Computed values

At the vdW-DF-cx level, L12 ZrPt3(111) (Pm-3m) (slab thickness = 4.6 Å) shows a calculated energy gap of 0.00 eV.
At the PBEsol level, trigonal Ra2SrPo3(10-10) (P-3m1) (slab thickness = 8.7 Å) shows an E_surf of 0.56 J/m².
According to PET-MAD-S 1.6 (machine-learned potential), tetragonal Ir3PtAl4 (P4/mmm) has an elastic stiffness constant C44 of 116.2 GPa, a Poisson's ratio (Hill) of 0.333, a polycrystalline longitudinal sound velocity of 4.647 km/s, an aggregate shear-wave velocity VS of 2.324 km/s and a θD^el of 323.9 K.
At the PET-MAD-S 1.6 (machine-learned potential) level, tetragonal Sr5CaZn4(110) (P4/mmm) (slab thickness = 5.4 Å) shows an E_surf of 0.51 J/m².
At the HSE06 level, orthorhombic ZnGaSnSb3(010) (Imm2) (slab thickness = 8.9 Å) (remark: doubtful: it includes the strain energy of another functional's geometry) shows an E_surf of 0.56 J/m².
According to MS-B86bl, trigonal CaMgPt2Al2(10-10) (P-3m1) (slab thickness = 7.6 Å) has a density of states within about 0.2 eV of the Fermi energy of 0.433 states/eV per atom.
According to PBEsol, rhombohedral MgLuAlO4 (R3m) has a heat of formation of -3.14 eV atom⁻¹.
At the HSE12s level, tetragonal TbScGe(001) (I4/mmm) (slab thickness = 7.7 Å) shows a density of states within about 0.2 eV of the Fermi energy of 0.573 states/eV per atom, a spin polarisation of the electronic states near the Fermi level of 73.30 % and a largest atomic spin magnetic moment of 6.251 μB.
At the HSE06 level, the Te_{Hf} defect in K2PtCl6-type rubidium hexachlorohafnate (1-in-4 replacement) shows a calculated largest gap near EF of 4.118 eV and a calculated energy gap between occupied and unoccupied states of 4.118 eV.
At the HSE06 level, Ga substituting for In in CaAu2In (P63/mmc) (1 in 8) shows a density of states within about 0.4 eV of the Fermi energy of 0.316 states/eV per atom.
According to PBEsol, the Bi_{Pb} defect (8-fold site) in monoclinic Cs3RbCd2Pb2 (Pm) (1-in-8 replacement) has a calculated energy gap between occupied and unoccupied states of 0.000 eV.
According to MS-B86bl, the P_{N} defect (next to 2 Fe) in orthorhombic Ac2FeN3 (Immm) (1-in-18 replacement) (remark: doubtful: the moment doesn't fit the electron count, so bands are partly filled on this k-mesh) has a M_tot per cell of 1.072 μB and a largest atomic spin magnetic moment of 2.964 μB.
At the SevenNet-l3i5 (machine-learned potential) level, the Pt_{Ta} defect in tetragonal tantalum monoarsenide (TaAs) (I41md) (1-in-18 replacement) shows a substitution energy E_sub of 1.26 eV.
According to PET-OMat-S (machine-learned potential), the Al_{Pt} defect in rhombohedral Sc4RhPt2Pd (R-3m) (1-in-8 replacement) has a substitution energy E_sub of 1.70 eV.
According to r²SCAN, the neutral As_{Al} defect (site 4 of 4) in rhombohedral Al4N2PAs (R3m) (supercell of 32 atoms) has an avg. 1NN radial relaxation around the defect (+ outward, − inward) of 0.247 Å and a max. displacement of host atoms of 0.250 Å.
At the PET-OMat-S (machine-learned potential) level, HfTi2In (P4/mmm) shows an average volume per atom of 19.3 Å³ per atom.
At the r2SCAN+rVV10 level, hexagonal MoRu2Co(11-20) (P-6m2) (slab thickness = 6.7 Å) shows a density of states within about 0.2 eV of the Fermi energy of 0.824 states/eV per atom, a spin polarisation of the electronic states near the Fermi level of -12.62 % and a largest atomic spin magnetic moment of 2.140 μB.
At the r2SCAN+D3(BJ) level, a nanosheet of monoclinic Sb6Se2Te7 (Cm) (layer count 1) shows a heat of formation of -0.10 eV atom⁻¹.
At the OFR2 level, hexagonal Hf4InGaN2 (P-6m2) shows a density of states within about 0.4 eV of the Fermi energy of 0.331 states/eV per atom.
At the PBEsol level, orthorhombic Sr3InGaSn2 (Imm2) shows a density of states within about 0.4 eV of the Fermi energy of 0.356 states/eV per atom.
At the GW (G0W0@HSE06) level, tetragonal potassium monoferrite (KFeO2) (I-42d) shows a calculated largest gap near EF of 5.369 eV and a calculated energy gap between occupied and unoccupied states of 5.369 eV.
According to HSE06, chalcopyrite CGSe has a calculated largest gap near EF of 1.448 eV and a calculated energy gap between occupied and unoccupied states of 1.448 eV. In the lab, it shows a band gap of 1.65 eV (chalcopyrite).
At the LDA level, tetragonal RbMgAgTe2 (I-4m2) (remark: doubtful: it includes the strain energy of another functional's geometry) shows a heat of formation of -0.74 eV atom⁻¹.
At the r2SCAN+D3(BJ) level, hexagonal MoReSn2S8 (P-6m2) shows a density of states within about 0.4 eV of the Fermi energy of 0.224 states/eV per atom.
According to HSE06, hexagonal Ti4AlSiN2 (P-6m2) has a density of states within about 0.2 eV of the Fermi energy of 0.355 states/eV per atom.
According to rVV10, the neutral Te_{S} defect (site 2 of 2) in triclinic Mo4S2Se3Te3 (P1) (supercell of 24 atoms) (remark: doubtful: it relaxed to a cell whose proportions differ from the given one's by over 8%) has a calculated largest gap near EF of 0.616 eV and a calculated energy gap between occupied and unoccupied states of 0.616 eV.
At the r²SCAN level, the Au_{Ni} defect in cubic Co5NiS8 (F-43m) (1-in-4 replacement) shows a density of states within about 0.4 eV of the Fermi energy of 0.574 states/eV per atom.
According to r²SCAN, Cd substituting for In (site 1 of 2) in In2Ga3Al3P8 (Pm) (1 in 4) has a lattice parameter a of 6.847 Å, a lattice constant b of 3.902 Å, a c-axis length of 13.12 Å, an avg. dopant–NN distance (4 neighbors) of 2.519 Å and a per-atom volume change ΔV/V0 of -0.239 %.
According to PBEsol, monoclinic AgInTeSe (P21) has an AgInTe2–AgInSe2 mixing energy (P21 endmembers as reference) of 8.976 meV atom⁻¹.
According to HISS, tetragonal K2CdGeO4(100) (I-4) (slab thickness = 5.9 Å) has an ionization potential (IP) of 5.81 eV.
According to PBEsol, Cs2KRbTeSe5 (Cm) has a Cs2KRbTe6–Cs2KRbSe6 mixing energy (Cm endmembers as reference) of -26.72 meV atom⁻¹.
According to optB86b-vdW, L12 Ag3In(111) (slab thickness = 7.2 Å) (remark: doubtful: it includes the strain energy of another functional's geometry) has an E_surf of 0.89 J/m².